First-principles data

Task: estimate the HSE06 ΔSCF on r²SCAN geometries result for a Ga atom (neighbours O at 1.83, 1.84 and 1.94 Å; H at 1.54 Å; nearest metal Ga at 2.91 Å; 1.54 Å from the defect) at interstitial H (charge -1; as H on metal; nearest metals Ga at 1.5 Å, Ga at 2.6 Å, Ga at 3.4 Å, Ga at 3.4 Å and Ga at 3.5 Å) in amorphous Ga2O3 (remark: not checked against measurements; a learned potential made the glass; usually not the lowest form at this charge; without the cell's charged background, about 0.2 eV higher per unit of positive charge).
Answer: XPS chemical shift ΔE_b of the Ga 2p level relative to its mean in the defect-free film -0.87 eV

Task: estimate the HSE06 ΔSCF result for a Ga atom (bonded to 4 N at 1.95 to 1.96 Å; 3.4 Å from the defect's centre; 4.2 Å into the Al0.25Ga0.75N from the interface at the Ga face (0001) of GaN) (the lower in binding energy of 2 such) at interstitial H (charge +1; 5.3 Å into the Al0.25Ga0.75N from the interface at the Ga face (0001) of GaN) in a stack of fully strained Al0.25Ga0.75N on (0001) GaN (remark: atoms' shifts narrowly missed their lab check; one small model of the interface; the alloy is an ordered stand-in).
Answer: XPS binding-energy shift of Ga 2p from the same atom's defect-free value 0.32 eV

Q: What does LAK ΔSCF on r²SCAN geometries give for a Ga atom (with a share of the trapped electrons; neighbours O at 1.83, 1.84 and 1.92 Å; nearest metal In at 2.54 Å; 3.7 Å from the defect) at interstitial H (charge -1; as a hydroxyl; nearest metals Ga at 2.4 Å, Ga at 2.4 Å, Ga at 2.5 Å, In at 2.6 Å and Ga at 3.1 Å) in amorphous InGaO_x (In/Ga = 1/2) (remark: not checked against measurements; a learned potential made the glass; metals trap two of the electrons, and in HSE06 such forms are almost never as stable as charge +1; includes a lasting rearrangement of the glass; without the cell's charged background, about 0.2 eV higher per unit of positive charge)?
A: The XPS chemical shift ΔE_b of the Ga 2p level relative to its mean in the defect-free film is -0.66 eV.

Q: What does r²SCAN ΔSCF give for a Ga atom (neighbours O at 1.79, 1.83, 1.90 and 1.93 Å; nearest metal Ga at 2.91 Å) in amorphous GaZnO_x (Ga/Zn = 1/1) (quenched sample no. 4, free of defects) (remark: not checked against measurements; a learned potential made the glass)?
A: The XPS chemical shift ΔE_b of the Ga 2p level relative to its mean in the defect-free film is -0.01 eV.

Task: estimate the HSE06 ΔSCF on r²SCAN geometries result for a Ga atom (with a share of the trapped electrons; neighbours O at 1.88, 1.90 and 2.01 Å; nearest metal Ga at 2.64 Å; 1.57 Å from the defect) at an O vacancy (charge 0; the missing O was bonded to 1 In and 2 Ga; nearest metals Ga at 1.6 Å, Ga at 1.6 Å, In at 2.3 Å, Ga at 3.5 Å and Ga at 3.8 Å) in a-InGaZnO (In:Ga:Zn = 2:3:1) (remark: not checked against measurements; a learned potential made the glass).
Answer: XPS chemical shift ΔE_b of the Ga 2p level relative to its mean in the defect-free film 0.09 eV

Q: What does LAK ΔSCF on r²SCAN geometries give for a Ga atom (with a share of the trapped electrons; neighbours O at 1.90, 1.94 and 1.99 Å; nearest metal Zn at 2.47 Å; 1.79 Å from the defect) at an O vacancy holding one H (charge -1; as H on metal; the missing O was bonded to 1 Ga and 3 Zn; nearest metals Zn at 1.7 Å, Ga at 1.8 Å, Zn at 2.1 Å, Zn at 2.1 Å and Ga at 3.4 Å) in amorphous In-Ga-Zn oxide (In:Ga:Zn = 1:3:6) (remark: not checked against measurements; a learned potential made the glass; it may ionize in a larger cell; metals trap two of the electrons, and in HSE06 such forms are almost never as stable as charge +1; without the cell's charged background, about 0.2 eV higher per unit of positive charge)?
A: The XPS chemical shift ΔE_b of the Ga 2p level relative to its mean in the defect-free film is -0.81 eV.

Task: estimate the r²SCAN ΔSCF result for yttrium replacing gallium in GaP (gallium phosphide) (charge 0, atom: Ga with 4 P at 2.36 Å, 5.4 Å from the defect) (remark: such values missed their lab check, which had only other elements; one k-point can split like atoms by about 0.3 eV).
Answer: Ga 2p core-level binding energy shift from the defect-free crystal 0.02 eV, Ga 2p BE shift due to initial-state effects, relative to the perfect lattice 0.02 eV and final-state term of the Ga 2p CLS (referenced to the defect-free bulk) 0.00 eV

Task: estimate the r²SCAN ΔSCF result for a Ga atom (with a share of the trapped electrons; neighbours O at 1.88 and 1.89 Å; nearest metal Ga at 2.59 Å; 4.17 Å from the defect) at interstitial H (charge -1; as a hydroxyl; nearest metals Ga at 2.2 Å, Ga at 2.2 Å, Zn at 2.4 Å, Ga at 2.9 Å and Ga at 3.1 Å) in amorphous Ga-Zn oxide (Ga:Zn = 2:1) (remark: not checked against measurements; a learned potential made the glass; metals trap two of the electrons; without the cell's charged background, about 0.2 eV higher per unit of positive charge).
Answer: XPS chemical shift ΔE_b of the Ga 2p level relative to its mean in the defect-free film -0.27 eV

Q: What does HSE06 ΔSCF on r²SCAN geometries give for a Ga atom (with a share of the trapped electrons; neighbours O at 1.89, 1.92 and 1.92 Å; nearest metal Zn at 2.57 Å; 1.57 Å from the defect) at an O vacancy (charge 0; the missing O was bonded to 1 In, 1 Ga and 2 Zn; nearest metals Ga at 1.6 Å, Zn at 1.7 Å, In at 2.1 Å, Zn at 2.6 Å and Ga at 3.3 Å) in a-InGaZnO (In:Ga:Zn = 1:1:4) (remark: not checked against measurements; a learned potential made the glass)?
A: The XPS chemical shift ΔE_b of the Ga 2p level relative to its mean in the defect-free film is -0.39 eV.

Task: estimate the LAK ΔSCF on r²SCAN geometries result for a Ga atom (with a share of the trapped electrons; neighbours O at 1.90, 1.92 and 2.12 Å; nearest metal Zn at 2.34 Å; 1.74 Å from the defect) at an O vacancy (charge 0; the missing O was bonded to 1 In, 1 Ga and 2 Zn; nearest metals Ga at 1.7 Å, Zn at 2.0 Å, In at 2.4 Å, Zn at 2.5 Å and Ga at 3.2 Å) in a-InGaZnO (In:Ga:Zn = 3:2:1) (remark: not checked against measurements; a learned potential made the glass).
Answer: XPS chemical shift ΔE_b of the Ga 2p level relative to its mean in the defect-free film -0.58 eV

Q: What does LAK ΔSCF on r²SCAN geometries give for a Ga atom (neighbours O at 1.88, 1.91, 1.98 and 1.99 Å; H at 1.69 Å; nearest metal Ga at 2.89 Å; 1.69 Å from the defect) at an O vacancy with one H 4.3 Å away (charge -1; as H on metal; the missing O was bonded to 1 In and 2 Ga; the metals nearest to the vacant site are Ga at 1.6 Å, Ga at 1.7 Å, In at 1.8 Å, Ga at 2.7 Å and Ga at 4.2 Å) in amorphous In-Ga oxide (In:Ga = 1:1) (remark: not checked against measurements; a learned potential made the glass; metals trap two of the electrons, and in HSE06 such forms are almost never as stable as charge +1; without the cell's charged background, about 0.2 eV higher per unit of positive charge)?
A: The XPS chemical shift ΔE_b of the Ga 2p level relative to its mean in the defect-free film is -0.06 eV.

Q: What does LAK ΔSCF on r²SCAN geometries give for a Ga atom (neighbours O at 1.91, 1.93, 1.98, 2.00 and 2.13 Å; H at 1.73 Å; nearest metal Ga at 2.72 Å; 1.73 Å from the defect) at an O vacancy with one H 2.8 Å away (charge -1; as H on metal; the missing O was bonded to 3 In; the metals nearest to the vacant site are In at 1.9 Å, In at 2.0 Å, In at 2.5 Å, In at 3.1 Å and In at 3.2 Å) in a-InGaZnO (In:Ga:Zn = 4:2:3) (remark: not checked against measurements; a learned potential made the glass; metals trap two of the electrons, and in HSE06 such forms are almost never as stable as charge +1; without the cell's charged background, about 0.2 eV higher per unit of positive charge)?
A: The XPS chemical shift ΔE_b of the Ga 2p level relative to its mean in the defect-free film is -0.51 eV.

Q: What does r²SCAN ΔSCF give for a Ga atom (with a share of the trapped electrons; neighbours O at 1.89, 1.93 and 2.00 Å; nearest metal Zn at 2.45 Å; 3.59 Å from the defect) at interstitial H (charge -1; as a hydroxyl; nearest metals Ga at 2.3 Å, Ga at 2.6 Å, Ga at 2.7 Å, Zn at 3.0 Å and Ga at 3.2 Å) in amorphous Ga-Zn oxide (Ga:Zn = 5:1) (remark: not checked against measurements; a learned potential made the glass; metals trap two of the electrons; includes a lasting rearrangement of the glass; without the cell's charged background, about 0.2 eV higher per unit of positive charge)?
A: The XPS chemical shift ΔE_b of the Ga 2p level relative to its mean in the defect-free film is -0.28 eV.

Task: estimate the r²SCAN ΔSCF result for a Ga atom (neighbours O at 1.84, 1.86 and 1.91 Å; H at 1.58 Å; nearest metal Zn at 2.96 Å; 1.58 Å from the defect) at an O vacancy holding one H (charge +1; as H on metal; the missing O was bonded to 1 Ga and 3 Zn; nearest metals Ga at 1.7 Å, Zn at 2.2 Å, Zn at 2.3 Å, Zn at 2.6 Å and Zn at 3.4 Å) in amorphous GaZnO_x (Ga/Zn = 1/2) (remark: not checked against measurements; a learned potential made the glass; without the cell's charged background, about 0.2 eV higher per unit of positive charge).
Answer: XPS chemical shift ΔE_b of the Ga 2p level relative to its mean in the defect-free film 0.04 eV

Task: estimate the r²SCAN ΔSCF result for a Ga atom (neighbours O at 1.83, 1.88, 2.08 and 2.25 Å; H at 1.66 Å; nearest metal In at 3.09 Å; 1.66 Å from the defect) at an O vacancy holding one H (charge +1; as H on metal; the missing O was bonded to 2 In and 1 Ga; nearest metals Ga at 1.8 Å, In at 2.1 Å, In at 2.6 Å, In at 3.2 Å and In at 3.7 Å) in a-InGaZnO (In:Ga:Zn = 3:1:1) (remark: not checked against measurements; a learned potential made the glass; without the cell's charged background, about 0.2 eV higher per unit of positive charge).
Answer: XPS chemical shift ΔE_b of the Ga 2p level relative to its mean in the defect-free film 0.61 eV

Q: What does r²SCAN ΔSCF give for a Ga atom (neighbours O at 1.85, 1.93, 1.94 and 2.05 Å; H at 1.65 Å; nearest metal Zn at 2.70 Å; 1.65 Å from the defect) at interstitial H (charge -1; as H on metal; nearest metals Ga at 1.6 Å, In at 1.9 Å, Zn at 2.7 Å, Zn at 3.0 Å and Ga at 3.2 Å) in a-InGaZnO (In:Ga:Zn = 2:1:3) (remark: not checked against measurements; a learned potential made the glass; usually not the lowest form at this charge; without the cell's charged background, about 0.2 eV higher per unit of positive charge)?
A: The XPS chemical shift ΔE_b of the Ga 2p level relative to its mean in the defect-free film is -0.29 eV.

Task: estimate the HSE06 ΔSCF result for a Ga atom (bonded to 1 O at 1.91 Å and 3 N at 1.95 to 1.97 Å; 5.2 Å from the defect's centre; 0.8 Å into the GaN from the interface at the Ga face (0001) of GaN) at a Ga vacancy (charge +3; 6.1 Å into the GaN from the interface at the Ga face (0001) of GaN) in a stack of GaN(0001)–Al2O3 interface structure (remark: atoms' shifts narrowly missed their lab check; one small model of the interface; the glass has partly ordered; atoms move off their sites).
Answer: E_B(Ga 2p) − ⟨E_B⟩(Ga 2p inside defect-free GaN) 1.40 eV

Q: What does PBEsol ΔSCF on HSE06 geometries give for a Ga atom (bonded to 4 O at 1.82 to 1.89 Å; 3.7 Å from the defect's centre; 1.5 Å into the amorphous InGaZnO4 from the interface) at C on O's site with added F (charge +5; 4.4 Å into the amorphous InGaZnO4 from the interface) in a stack of model 2 of the amorphous SiO2/amorphous InGaZnO4 heterostructure (remark: atoms' shifts narrowly missed their lab check; one small model of the interface; includes a wider rearrangement of the stack; an unsure alignment; atoms move off their sites)?
A: The XPS binding-energy shift of Ga 2p from the same atom's defect-free value is 1.43 eV, the Ga 2p initial-state shift referenced to the same atom without the defect is 1.36 eV and the final-state term of ΔE_B(Ga 2p) relative to the same atom in the defect-free model is 0.07 eV.

Q: What does r²SCAN ΔSCF give for interstitial Ta in wurtzite GaN (P63mc) (charge +3, atom: Ga with 3 N at 1.93 to 2.01 Å, 1 Ta at 2.42 Å and 5 Ga at 2.45 to 2.49 Å, part of the defect) (remark: such values missed their lab check, which had only other elements; metastable, as the same atoms form a lower defect)?
A: The Ga 2p core-level binding energy shift from the defect-free crystal is 1.44 eV, the Ga 2p BE shift due to initial-state effects, relative to the perfect lattice is 2.05 eV and the final-state term of the Ga 2p CLS (referenced to the defect-free bulk) is -0.61 eV.

Task: estimate the PBEsol ΔSCF on r²SCAN geometries result for Ga on Al's site next to Hf on Al's site in α-Al2O3 (R-3c) (charge +1, atom: Ga with 6 O at 1.88 to 2.11 Å, part of the defect) (remark: such values missed their lab check, which had only other elements).
Answer: Ga 2p XPS chemical shift vs. Ga on the Al site (q = 0) 0.56 eV

Q: What does HSE06 ΔSCF on r²SCAN geometries give for a defect pair of arsenic on the gallium site and gallium on the arsenic site in GaAs (gallium arsenide) (charge 0, atom: Ga with 3 Ga at 2.38 to 2.39 Å and 1 As at 2.49 Å, part of the defect) (remark: such values missed their lab check, which had only other elements; one k-point can split like atoms by about 0.3 eV)?
A: The Ga 2p core-level binding energy shift from the defect-free crystal is -1.17 eV.

Task: estimate the HSE06 ΔSCF on r²SCAN geometries result for a Ga atom (neighbours O at 1.80, 1.82 and 1.86 Å; H at 1.69 Å; nearest metal Ga at 3.15 Å; 1.69 Å from the defect) at an O vacancy with one H 3.2 Å away (charge -1; as H on metal; the missing O was bonded to 3 In and 1 Ga; the metals nearest to the vacant site are Zn at 1.4 Å, In at 1.8 Å, In at 2.3 Å, Ga at 3.0 Å and Ga at 3.5 Å) in InGaZnO4 (amorphous, low density, 5.53 g/cm³) (remark: not checked against measurements; a learned potential made the glass; metals trap two of the electrons, and in HSE06 such forms are almost never as stable as charge +1; includes a lasting rearrangement of the glass; without the cell's charged background, about 0.2 eV higher per unit of positive charge).
Answer: XPS chemical shift ΔE_b of the Ga 2p level relative to its mean in the defect-free film 0.07 eV

Task: estimate the PBEsol ΔSCF on HSE06 geometries result for a Ga atom (bonded to 3 N at 1.92 to 1.93 Å; 2.0 Å from the defect's centre; 5.9 Å into the GaN from the interface at the Ga face (0001) of GaN) at an N vacancy (charge +1; 6.0 Å into the GaN from the interface at the N face (000-1) of GaN) in a stack of Si3N4 on the polar faces of GaN (remark: atoms' shifts narrowly missed their lab check; one small model of the interface).
Answer: XPS binding-energy shift of Ga 2p from the same atom's defect-free value 0.52 eV, Ga 2p initial-state shift referenced to the same atom without the defect 0.93 eV and final-state term of ΔE_B(Ga 2p) relative to the same atom in the defect-free model -0.41 eV

Q: What does LAK ΔSCF on r²SCAN geometries give for a Ga atom (with a share of the trapped electrons; neighbours O at 1.85, 1.90 and 1.92 Å; nearest metal Ga at 2.44 Å; 1.75 Å from the defect) at an O vacancy (charge 0; the missing O was bonded to 1 In and 2 Ga; nearest metals Ga at 1.6 Å, Ga at 1.8 Å, In at 2.5 Å, Ga at 3.0 Å and Zn at 3.2 Å) in a-InGaZnO (In:Ga:Zn = 1:3:2) (remark: not checked against measurements; a learned potential made the glass)?
A: The XPS chemical shift ΔE_b of the Ga 2p level relative to its mean in the defect-free film is -0.51 eV.

Q: What does HSE06 ΔSCF give for a Ga atom (bonded to 4 O at 1.82 to 1.93 Å; 2.8 Å from the defect's centre; 0.8 Å into the amorphous InGaZn4O7 from the interface) at an O vacancy (charge +2; 0.6 Å into the amorphous InGaZn4O7 from the interface) in a stack of amorphous HfO2 on amorphous InGaZn4O7 (remark: atoms' shifts narrowly missed their lab check; one small model of the interface; includes a wider rearrangement of the stack)?
A: The Ga 2p binding energy shift relative to the average inside the defect-free amorphous InGaZn4O7 is -0.05 eV.

Task: estimate the r²SCAN ΔSCF on HSE06 geometries result for a Ga atom (bonded to 4 O at 1.85 to 1.92 Å; 2.8 Å from the defect's centre; 1.2 Å into the amorphous In3GaZn2O8 from the interface) at an O vacancy with added H (charge +1; 0.8 Å into the amorphous In3GaZn2O8 from the interface) in a stack of amorphous In3GaZn2O8 with an amorphous Al2O3 overlayer (remark: atoms' shifts narrowly missed their lab check; one small model of the interface).
Answer: XPS binding-energy shift of Ga 2p from the same atom's defect-free value 0.43 eV

Task: estimate the r²SCAN ΔSCF result for a random atom in a-InGaZnO (In:Ga:Zn = 1:1:2) (no defects) (remark: not checked against measurements; a learned potential made the glass).
Answer: site-averaged Ga 2p CLS (16 sites, site BE minus mean Ga BE in the defect-free film) -0.03 eV, ΔBE(Ga 2p) relative to the Ga mean in the defect-free film (min of 16 sites) -0.41 eV, highest of 16 site-resolved gallium 2p binding-energy shifts, with the gallium mean in the defect-free film taken as zero 0.42 eV, dispersion (1 s.d.) of gallium 2p core-level shifts among 16 sites 0.23 eV, Ga 2p ⟨ΔE_b⟩ over the 11 sites with bonds to 4 O (zero at the mean Ga binding energy of the film without defects) -0.06 eV and Ga 2p ⟨ΔE_b⟩ over the 5 sites with bonds to 5 O (zero at the mean Ga binding energy of the film without defects) 0.03 eV

Task: estimate the r²SCAN ΔSCF result for a Ga atom (neighbours O at 1.84, 1.88, 1.93, 1.94 and 2.17 Å; nearest metal Zn at 2.90 Å; 2.62 Å from the defect) at interstitial H (charge +1; as a hydroxyl; nearest metals Zn at 2.5 Å, Ga at 2.5 Å, Ga at 2.6 Å, Zn at 2.6 Å and Ga at 2.7 Å) in a-InGaZnO (In:Ga:Zn = 1:4:1) (remark: not checked against measurements; a learned potential made the glass; without the cell's charged background, about 0.2 eV higher per unit of positive charge).
Answer: XPS chemical shift ΔE_b of the Ga 2p level relative to its mean in the defect-free film 0.23 eV

Q: What does HSE06 ΔSCF give for a Ga atom (bonded to 3 N at 1.93 to 1.95 Å and 1 O at 1.94 Å; bonded to the added O; 1.6 Å into the Al0.25Ga0.75N from the interface at the N face (000-1) of Al0.25Ga0.75N) at an N dangling bond (backed by two Ga and one Al) with O in place of the N (charge 0; 1.2 Å into the Al0.25Ga0.75N from the interface at the N face (000-1) of Al0.25Ga0.75N) in a stack of Al0.25Ga0.75N(0001)–Al2O3 interface structure (remark: atoms' shifts narrowly missed their lab check; one small model of the interface; the glass has partly ordered)?
A: The XPS binding-energy shift of Ga 2p from the same atom's defect-free value is 0.26 eV.

Task: estimate the PBEsol ΔSCF on HSE06 geometries result for a Ga atom (bonded to 2 N at 1.89 to 1.95 Å and 2 O at 1.98 to 2.00 Å; bonded to the added O; 0.8 Å into the GaN from the interface at the Ga face (0001) of GaN) at an N vacancy with added O (charge +1; 1.3 Å into the GaN from the interface at the Ga face (0001) of GaN) in a stack of GaN capped with SiO2 on its polar surfaces (remark: atoms' shifts narrowly missed their lab check; one small model of the interface).
Answer: E_B(Ga 2p) − ⟨E_B⟩(Ga 2p inside defect-free GaN) 1.44 eV, initial-state part of ΔE_B(Ga 2p) w.r.t. the mean E_B of interior sites in GaN with the defect absent 1.13 eV and screening part of ΔBE(Ga 2p) vs. avg. BE inside defect-free GaN 0.31 eV

Task: estimate the PBEsol ΔSCF on r²SCAN geometries result for a defect pair of gallium replacing hafnium and tantalum replacing hafnium in ordered Hf0.5Zr0.5O2 (Pc, #7) (polar orthorhombic phase, Hf and Zr in alternate (001) planes, charge 0, atom: Ga with 6 O at 1.94 to 2.26 Å, part of the defect) (remark: such values missed their lab check, which had only other elements).
Answer: Ga 2p XPS chemical shift vs. Ga on the Hf site (q = -1) 0.08 eV

Q: What does HSE06 ΔSCF on r²SCAN geometries give for a Ga atom (neighbours O at 1.86, 1.89 and 1.92 Å; H at 1.56 Å; nearest metal In at 3.12 Å; 1.56 Å from the defect) at an O vacancy holding one H (charge +1; as H on metal; the missing O was bonded to 1 In and 2 Ga; nearest metals Ga at 1.8 Å, In at 2.3 Å, Ga at 3.0 Å, Ga at 3.6 Å and Ga at 3.7 Å) in amorphous In-Ga oxide (In:Ga = 1:5) (remark: not checked against measurements; a learned potential made the glass; includes a lasting rearrangement of the glass; without the cell's charged background, about 0.2 eV higher per unit of positive charge)?
A: The XPS chemical shift ΔE_b of the Ga 2p level relative to its mean in the defect-free film is 0.00 eV.